Simulation summary

According to r2SCAN, Se substituting for O (2-fold site) in IrCu2O5 in C2/c (1 in 30) has a density of states within about 0.4 eV of the Fermi energy of 0.626 states/eV per atom. At the r2SCAN+rVV10 level, a neutral interstitial oxygen atom (O_i) in HfTa3C2 in #194 (calculated in a cell of 48 atoms) shows a density of states within about 0.4 eV of the Fermi energy of 0.498 states/eV per atom.